DFT results

Calculations on Al3InSb3N [R3m] with MS2 yield an electronic density of states near the Fermi level (within about 0.4 eV) of 0.290 states/eV per atom.

Calculations on trigonal WN [P3m1] with DFT (r2SCAN) yield an electronic density of states near the Fermi level (within about 0.4 eV) of 0.632 states/eV per atom.

With DFT-PBEsol, we obtain for a neutral N-site vacancy (V_N) (next to 2 Hf and 4 Zr) in tetragonal ZrHfN2 [P4/mmm] (calculated in a cell of 32 atoms) an electronic density of states near the Fermi level (within about 0.4 eV) of 0.337 states/eV per atom.

With SCAN, we obtain for cubic Sn4Cu3O12 [Im-3] an electronic density of states near the Fermi level (within about 0.4 eV) of 0.216 states/eV per atom, a spin polarisation near the Fermi level of 98.49 % and a largest single-site spin moment (m_max) of 0.265 μB.

With DFT-PBEsol, we obtain for a Fe-for-Ni substitution (Fe_Ni) (next to 6 Co and 6 Ni) in trigonal NiCo2Ir [P3m1] (12.5% Fe doping) an electronic density of states near the Fermi level (within about 0.4 eV) of 1.212 states/eV per atom, a spin polarisation near the Fermi level of -23.62 %, a net spin magnetic moment per cell of 35.8 μB and a largest single-site spin moment (m_max) of 2.648 μB.

With DFT-PBE, we obtain for a Mo-for-Ti substitution (Mo_Ti) (next to 2 C and 4 N) in tetragonal Ti5CN4 [I4/m] (1-in-15 replacement) an electronic density of states near the Fermi level (within about 0.4 eV) of 0.399 states/eV per atom.

Calculations on rock-salt NiO with DFT-PBEsol yield an electronic density of states near the Fermi level (within about 0.4 eV) of 0.885 states/eV per atom and a spin polarisation near the Fermi level of -20.08 %.

With DFT (r2SCAN), we obtain for an isolated sheet of TaS2 (remark: doubtful) an electronic density of states near the Fermi level (within about 0.4 eV) of 0.600 states/eV per atom.

With DFT-PBEsol, we obtain for a neutral Se-site vacancy (V_Se) in cubic PdSe2 [Pa-3] (calculated in a cell of 24 atoms) an electronic density of states near the Fermi level (within about 0.4 eV) of 0.589 states/eV per atom.

With DFT (LDA), we obtain for monoclinic ReMo3S5Te3 [Pm] (remark: doubtful) an electronic density of states near the Fermi level (within about 0.4 eV) of 0.340 states/eV per atom.

Calculations on trigonal NbWS2Se2 [P3m1] with vdW-DF-cx yield an electronic density of states near the Fermi level (within about 0.4 eV) of 0.385 states/eV per atom.

Calculations on orthorhombic W2NbTaS8 [Cmm2] with DFT-PBE yield an electronic density of states near the Fermi level (within about 0.4 eV) of 0.425 states/eV per atom.

Calculations on hexagonal BaSi2 [P6/mmm] with DFT-PBE yield an electronic density of states near the Fermi level (within about 0.4 eV) of 0.521 states/eV per atom.

With DFT-PBEsol, we obtain for Pd6NiPtGe4Si4 [Cm] an electronic density of states near the Fermi level (within about 0.4 eV) of 0.274 states/eV per atom and a ΔH_mix relative to Pd3NiGe2Si2 (Pm) and Pd3PtGe2Si2 (Pm) of 0.174 meV atom⁻¹.

With DFT-PBEsol, we obtain for a Sb-for-Sn substitution (Sb_Sn) (next to 1 Si and 3 Sn) in rhombohedral Sn2GeSi [R3m] (1-in-14 replacement) an electronic density of states near the Fermi level (within about 0.4 eV) of 0.212 states/eV per atom.

With DFT-PBEsol, we obtain for a neutral Si-on-Ag antisite (next to 2 Ag, 3 Ge, 1 Si and 6 Ti) in Ag2Ti2SiGe [Pmn21] (24-atom cell) an electronic density of states near the Fermi level (within about 0.4 eV) of 0.633 states/eV per atom.

With DFT (r2SCAN), we obtain for tetragonal NbTaS8 [P422] (remark: doubtful) an electronic density of states near the Fermi level (within about 0.4 eV) of 0.226 states/eV per atom.

With LAK, we obtain for a neutral F interstitial in LiPtF6 [R-3] (32-atom cell) an electronic density of states near the Fermi level (within about 0.4 eV) of 0.563 states/eV per atom.

Calculations on a Ga-for-Pt substitution (Ga_Pt) in rhombohedral PtCoSi4 [R-3m] (25% Ga doping) with DFT-PBEsol yield an electronic density of states near the Fermi level (within about 0.4 eV) of 0.284 states/eV per atom.

Calculations on a P-for-O substitution (P_O) (site 1 of 3) in orthorhombic Sn3MoO8 [Cmmm] (3.12% P doping) with DFT-PBEsol yield an electronic density of states near the Fermi level (within about 0.4 eV) of 0.241 states/eV per atom, a spin polarisation near the Fermi level of 40.14 %, a net spin magnetic moment per cell of 4.52 μB and a largest single-site spin moment (m_max) of 0.666 μB.

Calculations on Bi substituting for Sb (4-fold site) in LaAgSb2 [P4/nmm] (12.5% Bi) with DFT (r2SCAN) yield an electronic density of states near the Fermi level (within about 0.4 eV) of 0.332 states/eV per atom.

With PBE+D3(BJ), we obtain for a Cl-for-S substitution (Cl_S) (site 1 of 4) in hexagonal Mo3TaS8 [P-6m2] (1-in-24 replacement) (remark: doubtful) an electronic density of states near the Fermi level (within about 0.4 eV) of 0.137 states/eV per atom.

Calculations on Ni substituting for Co in TiNbCo4 [F-43m] (1 in 16) with DFT-PBE yield an electronic density of states near the Fermi level (within about 0.4 eV) of 1.509 states/eV per atom, a spin polarisation near the Fermi level of -11.14 % and a largest single-site spin moment (m_max) of 0.465 μB.

With rSCAN, we obtain for a neutral Si-site vacancy (V_Si) in tetragonal Ti2Y2GeSi [P4mm] (calculated in a cell of 24 atoms) an electronic density of states near the Fermi level (within about 0.4 eV) of 0.952 states/eV per atom.